With r²SCAN, we obtain for an O atom (bonded to 2 In and 1 Zn; 3.45 Å from the defect) at an O vacancy with one H 3.2 Å away (charge -1; as H on metal; the missing O was bonded to 3 In and 1 Ga; the metals nearest to the vacant site are Zn at 1.4 Å, In at 1.8 Å, In at 2.3 Å, Ga at 3.0 Å and Ga at 3.5 Å) in amorphous InGaZnO₄ with a low mass density of 5.53 g cm⁻³ (remark: such values missed their lab check; a learned potential made the glass; metals trap two of the electrons, and in HSE06 such forms are almost never as stable as charge +1; includes a lasting rearrangement of the glass) a C_Q(¹⁷O) of 4.55 MHz and a ηQ of 0.73.